Calculated properties

crystal & case & method & remark & P_ion (formal charges) [μC/cm2] \\
\hline
rutile-type TiO₂ with 1 Al and 1 V substituted on the Ti sublattice per 16-formula-unit cell & lowest in energy of the arrangements tried, relaxed to σij = 0, Cm space group, indexed on the ideal rutile cell with a ≤ b & r2SCAN+rVV10 & not checked against measurements; the cell is polar, so this may be a frozen ferroelectric's response; undoped rutile TiO2 comes out much too soft; includes local shifts around the defects & 8.6 \\
TiO₂ in the anatase structure with Ti-site substitution of 1 Sn per 8 f.u. & film with +2% equibiaxial strain in the (001) plane, P4̄2m symmetry, undistorted anatase axes ordered a ≤ b & LDA & not checked against measurements; functionals disagree on whether it's polar; includes local shifts around the defects & 0.0 \\
Ga-doped rutile TiO₂ with 2 Ga replacing Ti and 1 O vacancy per 8 formula units & (101) epilayer commensurately strained on SnO₂, most stable atomic arrangement identified, sp. gr. P1, crystallographic axes of ideal rutile & r2SCAN+rVV10 & not checked against measurements; for one orientation of the dopants; the cell is polar, so this may be a frozen ferroelectric's response; undoped rutile TiO2 comes out much too soft; includes local shifts around the defects & 20.7 \\
Al-doped rutile TiO₂ with 2 Al replacing Ti and 1 O vacancy per 16 formula units & fully strained (110) epilayer on IrO₂, lowest-energy configuration sampled, SG Cm, axes as in ideal rutile, a ≤ b & r2SCAN+rVV10 & not checked against measurements; the rutile cell can't hold a distortion that may lower it; for one orientation of the dopants; the cell is polar, so this may be a frozen ferroelectric's response; undoped rutile TiO2 comes out much too soft; includes local shifts around the defects & 27.7 \\
perovskite SrTiO₃:Ba (1 Ba_Sr per 4 f.u.) & (001) film clamped to the lattice of LaNiO3, space group Cmm2, pseudocubic axes a ≤ b & PBEsol & not checked against measurements; for one orientation of the dopants; the cell is polar, so this may be a frozen ferroelectric's response; omits the quantum motion that keeps real SrTiO3 non-polar; includes local shifts around the defects & 27.8 \\
perovskite SrTiO₃:Ca (4 Ca_Sr per 8 f.u.) & one quasi-random cell, (001) film clamped to the lattice of SrVO3, space group Pm, pseudocubic axes a ≤ b & PBEsol & not checked against measurements; the perovskite cell's tilts and polarity may come from its cation order; for one orientation of the dopants; the cell is polar, so this may be a frozen ferroelectric's response; omits the quantum motion that keeps real SrTiO3 non-polar; includes local shifts around the defects & 20.8 \\
rutile TiO₂ with 1 Ti replaced by Al and 1 interstitial hydrogen in a supercell of 8 formula units & minimum-energy arrangement among those tried, (110) film, biaxial in-plane strain = 0%, P1, ideal rutile coordinate system with a ≤ b & r2SCAN+rVV10 & not checked against measurements; the cell is polar, so this may be a frozen ferroelectric's response; undoped rutile TiO2 comes out much too soft; includes local shifts around the defects & 10.6 \\
rutile TiO2 with 1 La for Ti and 1 Cl for O in 8 formula units & lowest arrangement found, stress-free, space group Imm2, the ideal rutile cell's axes a ≤ b & r2SCAN+rVV10 & not checked against measurements; the cell is polar, so this may be a frozen ferroelectric's response; undoped rutile TiO2 comes out much too soft; includes local shifts around the defects & 16.7 \\
perovskite SrTiO₃:Ba (3 Ba_Sr per 8 f.u.) & Cm (No. 8), single SQS cell at zero stress, a ≤ b ≤ c in the pseudocubic setting & PBEsol & not checked against measurements; the cell is polar, so this may be a frozen ferroelectric's response; omits the quantum motion that keeps real SrTiO3 non-polar; includes local shifts around the defects & 17.6 \\
CaTiO₃ (perovskite, 8 f.u.) with Ca-for-Ti substitution (×1) and O vacancy (×1) & lowest-energy config. found, stress = 0, SG P1, pseudocubic a ≤ b ≤ c & PBEsol & not checked against measurements; the cell is polar, so this may be a frozen ferroelectric's response; includes local shifts around the defects & 14.2 \\
Ruddlesden-Popper form of Sr₅Ti₄O₁₃ & (001) film clamped to the lattice of SrMoO3, space group Cmc21, the ideal Ruddlesden-Popper cell's axes a ≤ b & LDA & not checked against measurements; the cell is polar, so this may be a frozen ferroelectric's response & 14.9 \\
rutile TiO₂ with 1 Ti replaced by Ba and 2 interstitial hydrogen in a supercell of 16 formula units & most stable configuration found, cell and ions fully relaxed, P1 symmetry, ideal rutile axes (a ≤ b) & r2SCAN+rVV10 & not checked against measurements; the rutile cell is partly reconstructed; the rutile cell can't hold a distortion that may lower it; the cell is polar, so this may be a frozen ferroelectric's response; undoped rutile TiO2 comes out much too soft; includes local shifts around the defects & 17.9 \\